With r2SCAN, we obtain for Np3Se4 in I-43d an absorption of a small sphere in water (400 to 700 nm) of 8.5 μm²/μm³ and an absorption of a small sphere in water (700 to 1350 nm) of 5.4 μm²/μm³. With r2SCAN, we obtain for Al4InBa2Ge3 in P-4m2 a resistivity times mean free path along worst axis of 143 ×10⁻¹⁶ Ω m². Calculations on In2Cu2PdCoZr2 in P-4m2 with r2SCAN yield an electrons per atom (filled shells, Cu 3d) of 9.7, a band centre from the Fermi level (filled shells, Cu 3d) of -3.36 eV, an electrons per atom (filled shells, In 5s) of 1.1, a band centre from the Fermi level (filled shells, In 5s) of -6.63 eV, an electrons per atom (filled shells, In 5p) of 2.7 and a band centre from the Fermi level (filled shells, In 5p) of -3.07 eV. Calculations on Cs2CrCl5 in P4/mmm with r2SCAN+U+rVV10 yield a volume of 32.2 Å³ per atom. With r2SCAN, we obtain for Sn4AuRh3Ca2 in P-4m2 a width of hyperbolic range of 0.00 eV and a mean interband ε2 from 800 to 2500 nm of 36. Calculations on Au4AgSr2Sb3 in P-4m2 with r2SCAN+rVV10 yield an interband ε2 (3 eV) of 15 and an interband ε2 (5 eV) of 6.0. With r2SCAN, we obtain for Y6Sc2Zn in P42/mnm a states at the Fermi level of 1.16 per eV per atom. Calculations on LiNa3P2O7 in C222_1 with r2SCAN + spin-orbit coupling yield a valence spin splitting of 0.00 meV and a conduction spin splitting of 0.00 meV. Calculations on C4H9NO2 in C2/c with HSE06 yield a calculated band gap of 6.79 eV. Calculations on trimagnesium diarsenide in R-3c with r2SCAN yield an electron density of states mass of 1.2 m_e, an effective density of conduction states at 300 K of 3.5e+19 per cm³, a distance to the next conduction band of 0.00 eV, a hole mass of 0.45 m_e, a hole density of states mass of 0.81 m_e and an effective density of valence states at 300 K of 1.8e+19 per cm³. With r2SCAN, we obtain for CaNi5Sn3 in Cmcm an interband ε2 (3 eV) of 9.4 and an interband ε2 (5 eV) of 7.5. With r2SCAN, we obtain for PdUSb in P6_3/mmc a states at the Fermi level of 0.40 per eV per atom. With r2SCAN+rVV10, we obtain for Bi12Ru4La in Im-3 a shear modulus of 40.5 GPa, a Young's modulus of 105 GPa, a Poisson ratio of 0.30, a density of 11.2 g/cm³, a hydrostatic bulk modulus of 87.8 GPa and a universal anisotropy index of 0.78. With r2SCAN, we obtain for ZrThF8 in P2_1/c a calculated least direct gap of 6.68 eV and a calculated band gap with spin-orbit coupling of 6.64 eV. With r2SCAN+rVV10, we obtain for Y6Bi2As3Te in C2/m (remark: metallic, and in good metals electrons carry most of the heat) a bulk over shear modulus of 1.53, a longitudinal sound speed of 4.55 km/s, a transverse sound speed of 2.69 km/s, a mean sound speed of 2.98 km/s, a Debye temperature of 295 K and a minimum lattice thermal conductivity of 0.61 W/(m K). With r2SCAN, we obtain for CrCa3N3 in P6_3/m a wavelength (dip in reflectance) of 420 nm and a reflectance (dip in reflectance) of 19 %. Calculations on InTeF in P21/m with r2SCAN+rVV10 yield a hole density of states mass of 0.93 m_e, an effective density of valence states at 300 K of 2.2e+19 per cm³ and a distance to the next valence band of 0.75 eV. Calculations on Mg30MnFeO32 in P4/mmm with r2SCAN+U yield an electrons per atom (filled shells, Mn 3d) of 5.2, a band centre from the valence band top (filled shells, Mn 3d) of -2.77 eV, an electrons per atom (filled shells, Fe 3d) of 6.2, a band centre from the valence band top (filled shells, Fe 3d) of -3.27 eV, an electrons per atom (filled shells, O 2p) of 5.5 and a band centre from the valence band top (filled shells, O 2p) of -3.91 eV. Calculations on Au2Ge2Bi in I4/mmm with r2SCAN yield an electrons per atom (filled shells, Au 5d) of 9.6, a band centre from the Fermi level (filled shells, Au 5d) of -5.10 eV, an electrons per atom (filled shells, Ge 4s) of 1.7, a band centre from the Fermi level (filled shells, Ge 4s) of -8.00 eV, an electrons per atom (filled shells, Ge 4p) of 2.6 and a band centre from the Fermi level (filled shells, Ge 4p) of -4.12 eV. Calculations on CsSrVBr6 in P312 with r2SCAN+U+rVV10 shifted to the HSE06 gap yield an onset of direct absorption at 1 per μm of 2.93 eV, a calculated onset above band gap of 0.15 eV, an onset of direct absorption at 10 per μm of 4.94 eV, a direct absorption at 589 nm of 0.00 per μm and an efficiency of an ideal solar cell 0.5 μm thick by direct absorption of 3.5 %. With r2SCAN, we obtain for Sr2GaAl2 in C2/m a reflectance (450 nm) of 44 %, a reflectance (550 nm) of 44 %, a reflectance (633 nm) of 50 % and a reflectance (650 nm) of 51 %. Calculations on C4H6N6O in Cc with r2SCAN+rVV10 yield a mean Bader basin volume (C) of 7.6 Å³, a mean Bader basin volume (H) of 3.6 Å³, a mean Bader basin volume (O) of 19.0 Å³ and a mean Bader basin volume (N) of 13.8 Å³. Calculations on Sr7SnB6O18 in R-3 with GW (G0W0@r2SCAN) yield a calculated band gap of 6.89 eV. Calculations on BaPb2HgF8 in Pmmm with r2SCAN shifted to the HSE06 gap yield a refractive index at 589 nm (along a) of 1.75, a refractive index at 589 nm (along b) of 1.76 and a refractive index at 589 nm (along c) of 1.76. Calculations on C34H30N4O2 in P-1 with r2SCAN+rVV10 shifted to the HSE06 gap yield an onset of direct absorption at 1 per μm of 4.48 eV, a calculated onset above band gap of 0.05 eV, an onset of direct absorption at 10 per μm of 4.83 eV, a direct absorption at 589 nm of 0.00 per μm and an efficiency of an ideal solar cell 0.5 μm thick by direct absorption of 0.0 %. Calculations on LaMgZn2 in Fm-3m with r2SCAN yield an interband ε2 (0.5 eV) of 1.7, an interband ε2 (0.75 eV) of 9.2, an interband ε2 (1 eV) of 21, an interband ε2 (1.25 eV) of 29, an interband ε2 (1.5 eV) of 36 and an interband ε2 (2 eV) of 20. Calculations on C8H11N4NaO8 in P-1 with HSE06 yield a calculated band gap of 3.89 eV. Calculations on HfPb3Tl2Se6 in C2/m with r2SCAN+rVV10 yield an electrons per atom (filled shells, Tl 6s) of 1.9, a band centre from the valence band top (filled shells, Tl 6s) of -4.67 eV, an electrons per atom (filled shells, Tl 6p) of 1.1, an electrons per atom (filled shells, Pb 6s) of 1.9, a band centre from the valence band top (filled shells, Pb 6s) of -7.77 eV and an electrons per atom (filled shells, Pb 6p) of 1.6. Calculations on Sn2ZnHo in P4/nmm with r2SCAN yield a states at the Fermi level of 0.38 per eV per atom. Calculations on InBeNaF4 in P2_1/m with r2SCAN+rVV10 yield a hole mass (normal to the ab plane) of 1.7 m_e, a hole mass (along b) of 1.8 m_e and a hole mass (along a) of 11 m_e. Calculations on PdYGe2 in R-3m with r2SCAN yield a unscreened plasma energy of free electrons of 4.45 eV, a least unscreened plasma energy over polarisations of 4.37 eV, a lowest plasmon of 16.34 eV, a sunlight absorbed by an opaque piece of 47 %, a daylight through a 10 nm film of 26 % and a width of hyperbolic range of 0.00 eV. Calculations on UHg3Se2Cl6 in C2/m with r2SCAN+rVV10 shifted to the HSE06 gap yield a refractive index at 589 nm (nearly perpendicular to the ab plane) of 2.01, a refractive index at 589 nm (along b) of 2.19 and a refractive index at 589 nm (at 4° from a) of 2.35.